Simulation summary

Formula, Space group, Functional, Field gradient Vzz at Cl [10²¹ V/m²], Asymmetry η of the gradient at Cl, Quadrupole resonance frequency of ³⁵Cl [MHz], Quadrupole coupling of ³⁵Cl [MHz]
HCl (hydrogen chloride), #176, r2SCAN+rVV10, 29.87, 0.11, 29.56, 59.01